Compound & System & Functional & Remark & Nb 3d5/2 binding energy (referenced to the vacuum level of the adsorbate-free surface, calibrated to one measured line) [eV] \\
\hline
α-cristobalite SiO$_2$(101) slab with single (Q3) silanols at a coverage of 4.9 nm⁻² & Nb atom (in C16H41N4Nb; bonded to 4 N, and to O of the surface) of reacted Nb(NtBu)(NEt2)3 (turned into C16H41N4Nb (with H2 from the slab, on O)), θ = 0.61 nm⁻² & HSE06 ΔSCF on r2SCAN+rVV10 geometries & its lab check passed, but had no case like this; its calibration, in a metal, may not carry over; other products may be lower; less sure for a transition metal in a compound & 211.34 \\